formula & observed & method & result \\
\hline
AlB2-type CrB$_{2}$ & a = 2.969, c = 3.066 Å (θ, AlB2 type) & r2SCAN+D4 & lattice constant a 2.955 Å; unit-cell edge length c 3.062 Å \\
half-Heusler TiCoSb & a = 5.872 Å (MgAgAs type (half-Heusler)) & r2SCAN+rVV10 & lattice constant a 5.836 Å \\